First-principles data

amorphous SiO2 with 4.1 OH/nm², (cyclopentadienyl)tris(dimethylamido)hafnium adsorbed on a full inhibitor layer of butylphosphonic acid (bound by BuPO3H2 + OH* → PC4H10O3* + H2O; 3.4 per nm²), cell footprint 1.45 nm²; rev-vdW-DF2//r2SCAN+rVV10 (remark: not checked against measurements; one patch of a glass that a learned potential made; the slab has a lower form); energy of molecular adsorption, with negative values meaning bound -0.74 eV
one Ir atom on free-standing monolayer 1H-WSe2 with one Se vacancy in the upper face; HSE06+rVV10 on r2SCAN+rVV10 geometries (remark: not checked against measurements; from below, a trap on the path costs more to leave); penetration barrier from above, relative to the landing site 3.60 eV; Eb(bottom→top) through the sheet, referenced to the landing site 0.38 eV
clean tungsten (110) surface, reaction MoOCl4 → MoOCl3* + Cl* at a full inhibitor layer of 3-hexyne (bound by hexyne → C6H9* + ½ H2; 3.4 per nm²), cell footprint 1.48 nm²; rev-vdW-DF2//r2SCAN+rVV10 (remark: not checked against measurements; its electronic state is in doubt); apparent barrier (transition state vs. separated reactants) -0.12 eV
D019 MgCd3, cell and coordinates from the r²SCAN meta-GGA; HSE06 + Boltzmann transport with a constant mean free path (remark: not checked against measurements); orbital contribution to the transverse MR ratio (3-axis avg., B·λ = 100 T·nm) 5.4 %; orbital contribution to the transverse MR ratio (3-axis avg., B·λ = 1000 T·nm) 110 %; orbital Δρ/ρ (B ∥ I, three-axis average, Bℓ = 100 T nm) 2.9 %; orbital Δρ/ρ (B ∥ I, three-axis average, Bℓ = 1000 T nm) 38 %
elementary step SiH2CH3* + * → SiHCH3* + H* on NbSi2(10-12) with Si termination; harmonic transition-state theory on r2SCAN+rVV10//rev-vdW-DF2 (remark: the same calculation in rev-vdW-DF2 missed its lab check on barriers; further bonds break past the saddle); log10 kf(200 °C) in s⁻¹ 13.0; log10 kf(300 °C) in s⁻¹ 13.1; log10 kf(400 °C) in s⁻¹ 13.1; lg(k_rev/s⁻¹) at 300 °C, site-normalised, unit coverages 9.2
adlayer of TaCp on Al-terminated Al3Ta(110), 1.86 nm² of surface per periodic cell; rev-vdW-DF2 (remark: at best metastable in rev-vdW-DF2; a forced packing, past saturation); work function at an adsorbate density of 4.8 nm⁻² 3.11 eV; layer-averaged Bader charge of the adsorbates at a surface density of 4.8 nm⁻² -0.27 e
indium substituting for hafnium near the interface of amorphous HfO2 on amorphous InGaZn4O7, 0.7 Å into the amorphous HfO2 from interface 1, at a site bonded to 5 O, Fermi level at the VBM of amorphous InGaZn4O7, against tetragonal In and hcp Hf; HSE (remark: one site in one model; a hybrid's energy for a metal is a doubtful reference; not checked against measurements); formation energy of the defect with charge q = +1 5.60 eV; formation energy of the defect with charge q = 0 7.23 eV; formation energy of the defect with charge q = -1 8.67 eV
c-In2O3, substitutional Fe impurity at the In site, charge +2, spin 3/2, on the In site with 6 O at a mean 2.18 Å, about S6 symmetry, nucleus: In with 6 O at 2.10 to 2.33 Å, 3.33 Å from the atom with the most spin, mean of 6 alike; HSE (remark: the sign means little, as η is near 1); quadrupolar coupling constant CQ of ¹¹⁵In 178 MHz; quadrupolar asymmetry parameter ηQ 0.98
amorphous In-Ga-O with In:Ga = 1:5, O vacancy (charge +1; the missing O was bonded to 1 In and 3 Ga; nearest metals Ga at 1.9 Å, Ga at 2.2 Å, Ga at 2.3 Å, In at 2.5 Å and Ga at 3.4 Å); r²SCAN (remark: not checked against measurements; a learned potential made the glass; this form is never the stable one in HSE06); standard deviation of the complete electron paramagnetic resonance line shape from hyperfine coupling to indium, gallium and hydrogen nuclei 90.4 mT; root-mean-square width of the entire electron spin resonance spectrum arising from indium, gallium and hydrogen hyperfine interactions (neglecting the nucleus that broadens it most) 21.6 mT; spin delocalization (participation ratio, fraction of the ~180-atom cell) 0.040
adsorbate-free Mo(110), surface Mo atom (bonded to 10 Mo, and to N of the adsorbate; level with the adsorbate-free surface's top heavy atom; one of 3 alike) beside intact adsorbed N2O, at a coverage of 0.89/nm²; PBEsol ΔSCF on r2SCAN+rVV10 geometries (remark: at best metastable, as a reacted form is lower); Mo 3d5/2 BE (vs. EF, one-point calibration to experiment) 227.79 eV; molybdenum 3d5/2 core-electron binding energy shift (ΔCEBE) from the same level in the substrate -0.11 eV
gas-phase reaction SiH3(iPr) → SiH4 + propene; ωB97M(2)//PBE0-D3(BJ) (remark: not checked against measurements); ΔrH(298 K) 109.8 kJ/mol
N on O's site in amorphous In-Ga-Zn oxide (In:Ga:Zn = 3:2:1), at an O site originally bonded to Ga at 2.00 Å, In at 2.15 Å, In at 2.17 Å, In at 2.23 Å, Fermi level at the conduction band minimum, against ½N2 and ½O2; r²SCAN (remark: a learned potential made the glass; not checked against measurements, and a related check on crystals missed; one site in one model); formation energy at charge +1 5.74 eV; formation energy at charge -1 4.43 eV
amorphous Si3N4 with 4.3 NH2 and 4.3 NH per nm², full inhibitor layer of 1,2,4-triazole (bound by triazole + NH2* → C2H2N3* + NH3), 1.16 nm² cell, 3.4 molecules per nm²; r2SCAN+rVV10 (remark: one patch of a glass that a learned potential made; the slab has a lower form; this layer may not form); mean nitrogen-silicon bond length to the surface 1.78 angstrom; mean fragment charge (Bader) for the largest adsorbed piece of a molecule -0.82 e; μ_cell(inhibited) − μ_cell(uninhibited), positive for the positive end outward -1.38 e Å
the reaction B2* → 2 B* on Al/Ni-terminated NiAl(110); harmonic transition-state theory on rev-vdW-DF2 (remark: this method missed its lab check on barriers; the saddle has no imaginary mode on a rigid slab; the surface itself rearranges); lg(k_rev/s⁻¹) at 300 °C, site-normalised, unit coverages 4.4
isolated neutral Co–Tc atom pair, lowest electronic state found, positive when Tc carries the partial positive charge; scalar-relativistic r2SCAN; dipole moment at a separation of 2 Å 0.65 D
(OH + H)/Si0.5Ge0.5(100) (one Si–OH and one Ge–H per dimer, alternate sides of the row), etch step (*Ge)(*GeH)(*Si)Si(OH) + HF(g) + HF(g) → (*Ge)(*Si)SiF(OH) + *GeH2 + HF(g) (HF breaking the Si-Ge dimer bond, with a second HF as the proton's relay), 1.22 nm² surface cell, reaction at Si breaking its 2.46 Å bond, initial-state bond distances 1.66 Å (O), 2.36 Å (Si), 2.40 Å (Ge) and 2.46 Å (Ge); r2SCAN+rVV10 (remark: one random arrangement of the alloy); change in zero-point energy from the adsorbed reactant to the transition state -0.15 eV; zero-point correction to the barrier measured from the separated reactants 0.02 eV; zero-point energy correction to the co-adsorption energy of the two reactant molecules 0.17 eV; ZPE correction to the reaction energy (separated reactants → separated products) 0.03 eV
gas-phase ligand exchange between TiBr4 and Si2H6 to form TiHBr3 and SiH3SiH2Br; ωB97M-V//ωB97X-D3(BJ); Eckart-barrier tunneling enhancement factor at the highest saddle point at 100 °C 1; Eckart-barrier tunneling enhancement factor at the highest saddle point at 200 °C 1; Eckart-barrier tunneling enhancement factor at the highest saddle point at 300 °C 1; Eckart-barrier tunneling enhancement factor at the highest saddle point at 400 °C 1
polar orthorhombic (Pca21) Hf0.5Zr0.5O2 with Sc on 6.25% of the cation sites and compensating vacancies on 1.56% of the O sites, stress-free, one quasi-random Hf15Zr15Sc2O63 cell, lowest unconstrained path found for polarization reversal in 32 formula units; HSE06 on r2SCAN+rVV10 geometries; calculated electronic band gap (at the transition state) 5.49 eV
clean copper (111) surface, HfCl4 adsorbed on a full inhibitor layer of 1-octanethiol (bound by OctSH → C8H17S* + ½ H2; 6.1 per nm²), cell footprint 1.48 nm²; optB88-vdW//r2SCAN+rVV10 (remark: not checked against measurements); energy of molecular adsorption, with negative values meaning bound -0.45 eV
amorphous InGaZnO4 (cooled at 270 K/ps), In atom (bonded to 6 O; 3.52 Å from the defect) at an O vacancy (charge 0; the missing O was bonded to 1 In and 2 Ga; nearest metals Ga at 1.7 Å, In at 2.0 Å, Ga at 2.1 Å, Ga at 3.0 Å and Zn at 3.3 Å); HSE06 on r2SCAN geometries (remark: such values missed their lab check, which had only other elements; a learned potential made the glass); ¹¹⁵In NMR quadrupolar coupling parameter C_Q 148 MHz
gaseous BCl(PH3), name: chloro(phosphine)boron; PBE0-D3(BJ)//ωB97X-D3(BJ) (remark: a ground state's spin is unsure; the neutral has a lower form); ΔE_elec(triplet − singlet) -0.09 eV
TaSi2 [P6222, no. 180], anti-site disordering, S_LRO = 0.50, versus 1 for the ordered crystal and 0 for random site occupancy, static ions, orientational average; LDA + Kubo-Greenwood on PBEsol geometries (remark: not checked against measurements; the lattice partly rebuilt itself on relaxing; a cell changed shape, which a film might not allow); ρ0 164 μΩ·cm
the transition state of the gas-phase abstraction Ir(EtCp)(cod) + H → Ir(cyclo[CH2CH2CHCHCH2CHCHCH])(EtCp) + H2, doublet path; cod: 1,5-cyclooctadiene; ωB97X-D3(BJ); C-H distance (breaking bond) 1.30 angstrom; Mayer bond order for the C-H bond being cleaved 0.53; length of the forming H–H bond 1.00 angstrom; H-H Mayer bond order (forming bond) 0.43
elementary step SiHN(CH3)2* + * → SiN(CH3)2* + H* on CoSi2(111) with Si termination; harmonic transition-state theory on rev-vdW-DF2 (remark: this method missed its lab check on barriers); log10 kf(200 °C) in s⁻¹ 6.5; log10 kf(300 °C) in s⁻¹ 7.7; log10 kf(400 °C) in s⁻¹ 8.6; lg(k_rev/s⁻¹) at 300 °C, site-normalised, unit coverages 6.6